DFT results

[PET-OMat-S (machine-learned potential)] TiCuO2 (space group R-3m), +4.5% (0001) biaxial strain: volume = 12.2 Å³ per atom